Calculations on Na substituting for Ti (site 2 of 2) in D024 TiPt3 (P63/mmc) (1 in 8) with HISS yield a N(E) within ~0.4 eV of EF of 0.357 states/eV per atom.
Calculations on v_Au[0] (site 2 of 4) in Ag1 Au4 Cu2 Sn5 (P3m1, No. 156) (supercell of 36 atoms) with r²SCAN yield a N(E) within ~0.4 eV of EF of 0.376 states/eV per atom.
Calculations on In3PAs2 (Imm2) with PET-MAD-S 1.6 (machine-learned potential) yield a lowest zone-center optical phonon frequency (negative if imaginary) of 55.53 cm-1.
Calculations on the (10-10) facet of As2 Si1 Ti3 Zr3 (P-62m, No. 189) (12.0 Å thick film) with r²SCAN yield an average nearest-neighbour interatomic distance of 2.642 Å, a height difference between the highest and lowest nuclei in the film of 10.58 Å and a separation of the closest pair of atoms of 2.520 Å.
With r²SCAN, we obtain for Po_Te in Se4 Te1 V1 (C2/m, No. 12) (1-in-6 replacement) (remark: doubtful: it includes the strain energy of another functional's geometry) a substitution energy of -0.04 eV.
With SevenNet-l3i5 (machine-learned potential), we obtain for the (100) surface of Mg3ZnO4 (Imm2) (3.5 Å film) an E_surf of 1.06 J/m².
Calculations on the (100) facet of Ca1 Ga2 Ru1 (Pnma, No. 62) (7.3 Å thick film) with HSE06 (remark: doubtful) yield a calculated bandgap energy of 0.21 eV.
With r²SCAN, we obtain for v_In[0] (next to 2 N and 2 P) in Al2 In2 N3 P1 (Pm, No. 6) (biaxial ε∥ = -2.4%, (001) plane in the ordered lattice's basis, cell size 32 atoms, μi at pure-element values) (remark: doubtful: it includes the strain energy of another functional's geometry) an E_f of -1.42 eV.
With r2SCAN+D3(BJ), we obtain for v_Pt[0] (site 1 of 3) in Pt3 S7 Se1 Sn1 (Cm, No. 8) (supercell of 24 atoms) an average displacement of first-nearest-neighbor atoms away from the defect site of -0.142 Å and a max. displacement of host atoms of 0.865 Å.
Calculations on a (110) film of Ru1 V4 W1 (~8 Å thick, outermost Ru replaced by Rh) with r²SCAN (remark: doubtful: the cells may be in different spin or electronic states, so their differences needn't come from the stated change) yield a WF of 4.74 eV.
Calculations on Hf1 S6 Sn2 (P-3m1, No. 164) with HSE06+D3(BJ) yield a calculated largest spacing between adjacent energy levels near the Fermi level of 2.018 eV and a calculated gap between the highest occupied and lowest unoccupied levels of 2.018 eV.
Calculations on the (100) facet of ordered In0.2Ga0.8Sb (I-4, No. 82) (14.7 Å thick film) with HSE06 yield an E_surf of 0.70 J/m².
Calculations on Fe substituting for Pt in PtAuAgZn (P4mm) (1 in 8) with HSE06 yield a substitution energy of 0.75 eV.
With r²SCAN, we obtain for Cu substituting for Zn (site 2 of 3) in Mg2Zn5O7 (Immm) (10% Cu) an a of 3.021 Å, a length of lattice vector b of 4.220 Å, a lattice constant c of 21.10 Å, an average distance from the dopant site to its 6 nearest neighbors of 2.135 Å and a relative change in mean atomic volume of 0.046 %.
With HSE06, we obtain for the (11-20) facet of C1 Hf2 Se1 (R3m, No. 160) (10.1 Å thick film) (remark: doubtful: it includes the strain energy of another functional's geometry) an E_surf of 2.20 J/m².
With PBEsol+D3, we obtain for a (010) film of Ga2PAs (about 14 Å thick ({11-20} on the underlying hexagonal axes), with Sb for the outermost As) a CBM depth below vacuum of 4.10 eV.